First-principles data

| formula | symmetry | system | method | remark | result |
|---|---|---|---|---|---|
| chalcopyrite AuInTe₂ | - | - | r²SCAN | - | atomic volume 33.4 Å3/atom |
| Mg4Se3Te | Cm | +0.5% uniaxial strain along [010] | HSE06 | - | calculated band gap 2.95 eV |
| LaInZnSn | Pmmm | - | HSE06 | - | calculated band gap 0.00 eV |
| Au2Ag2In | C2/m | - | GGA-PBEsol | - | longitudinal sound speed in the polycrystalline material 3.475 km s⁻¹; aggregate shear-wave velocity VS 1.458 km s⁻¹; elastic-constant Debye temperature TD 188.8 K |
| MoRhPt | I4mm | - | r²SCAN | - | unit cell dimension a 2.748 Å; unit cell dimension c 11.71 Å; density ρ 14.79 g/cm^3; average distance from each atom to its closest neighbor 2.689 Å |
| YTlGeBr₆ | P312 | - | mBEEF | - | atomic volume 37.0 Å3/atom |
| Sn3GeO8 | P-4m2 | - | PET-OMat-S+D3(BJ) (machine-learned potential) | - | atomic volume 13.2 Å3/atom |
| ordered In₀.₄Al₀.₆As₀.₆P₀.₄ | Imm2 | at 4 gigapascals | r²SCAN | without LO-TO splitting | highest-frequency Γ mode without LO–TO splitting 439 cm-1 |
| Cs₄AuHCl₂ | P2/m | +1.5% uniaxial deformation along [010], cell otherwise fixed | HSE06 | without LO-TO splitting | highest-frequency Γ mode without LO–TO splitting 381 cm-1 |
| HT-TiPtGe | Pnma | - | PET-OMAD-S (machine-learned potential) | - | arithmetic mean of the Voigt and Reuss shear moduli 69.95 GPa; Hill Young's modulus EH 185.2 GPa; VRH Poisson's ratio 0.324; longitudinal sound speed in the polycrystalline material 4.847 km s⁻¹; aggregate shear-wave velocity VS 2.474 km s⁻¹; elastic-constant Debye temperature TD 332.5 K |
| Zr₂Ru | P3̄m1 | - | PET-MAD-S 1.6 (machine-learned potential) | - | atomic volume 18.9 Å3/atom |
| WGeSi | C2/m | - | SCAN | - | density of states within about 0.2 eV of the Fermi energy 0.104 states/eV per atom |
| ordered Mg₀.₇₅Cd₀.₂₅O | Imm2 | - | GGA-PBEsol | - | K0 125 GPa |
| PtNiAgAl₃ | P4mm | lattice parameters set to PtNiCuAl₃ values | r2SCAN-L | - | calculated band gap 0.00 eV |
| PbSi3CGe3 | Amm2 | - | r²SCAN | - | wavenumber of the lowest-lying optical phonon at the Brillouin zone centre (negative if imaginary) 52.07 cm-1 |
| wurtzite magnesium telluride | P6₃mc | biaxial ε∥ = -0.75%, (0001) plane | r²SCAN | - | wavenumber of the lowest-lying optical phonon at the Brillouin zone centre (negative if imaginary) 41.04 cm-1; direction-averaged lattice contribution to the thermal conductivity at 300 K 15.21 W m-1 K-1; κL (⊥ c, 300 K) 14.24 W m-1 K-1; lattice thermal conductivity parallel to c (300 K) 17.14 W m-1 K-1; average lattice thermal conductivity of the isotopically pure crystal at 300 K 15.99 W m-1 K-1 |
| Ca₂SeF₂ | Fmmm | - | r²SCAN | - | calculated band gap 3.24 eV |
| ordered chalcopyrite zinc tin phosphide | - | - | GGA-PBEsol | - | atomic volume 22.3 Å3/atom |
| Ga5N2P3 | R3m | - | N12-SX | - | calculated band gap 0.00 eV |
| potassium aluminate | Pna2₁ | - | r2SCAN+D3(BJ) | - | calculated band gap 4.64 eV |
| Ga₄C₃ | R3̄m | biaxial ε∥ = -0.8%, (0001) plane | HISS | - | calculated smallest direct gap 2.947 eV; E(ε) − E(0) 2.271 meV/atom; mean in-plane normal stress in the tension-positive convention -3.831 GPa |
| Y₂Ga₂AlN₅ | R3̄m | lattice parameters set to Y₂Sc₂AlN₅ values | HSE06 | - | average distance from each atom to its closest neighbor 2.252 Å; average distance from the Ga site to its 6 nearest neighbors 2.238 Å |
| LiCo₂Si | Fm3̄m | lattice parameters set to LiRh₂Si values | HSE06 | - | density of states within about 0.2 eV of the Fermi energy 0.311 states/eV per atom; spin polarization P close to the Fermi level -26.71 %; maximum local spin moment 1.777 Bohr magnetons |
| Ge3SnS2Se2 | Cmmm | - | PET-MAD-S 1.6 (machine-learned potential) | - | heat of formation -0.19 eV atom⁻¹ |
| CsTiO₆I | P312 | (0001) biaxial strain, ε∥ = -3%, ε⊥ = 0 | r²SCAN | without LO-TO splitting | highest-frequency Γ mode without LO–TO splitting 725 cm-1 |
| K₄BeP₂ | R3̄m | - | r2SCAN+D3(BJ)-ATM | - | average high-frequency dielectric constant 3.978; n∞ (orientational average) 1.994 |
| TaNb₂S₂Se₄ | P3m1 | - | r²SCAN | doubtful: it includes the strain energy of another functional's geometry | heat of formation -1.03 eV atom⁻¹ |
| Ba2AuO2Cl | R-3m | - | GGA-PBEsol | - | effective mass of electrons 0.66 m_e |
| Ti₃RuZnCd | I4/mmm | - | GGA-PBEsol | - | longitudinal sound speed in the polycrystalline material 5.410 km s⁻¹; aggregate shear-wave velocity VS 2.778 km s⁻¹; elastic-constant Debye temperature TD 369.7 K |
| AgGaTe2 | I-42d | - | r²SCAN | - | wavenumber of the lowest-lying optical phonon at the Brillouin zone centre (negative if imaginary) 30.34 cm-1 |
| HfSiC₂ | P3m1 | - | PET-OMAD-S+D3(BJ) (machine-learned potential) | - | heat of formation -0.03 eV atom⁻¹ |
| BeSe₂ | Pa3̄ | - | r²SCAN | - | atomic volume 17.4 Å3/atom |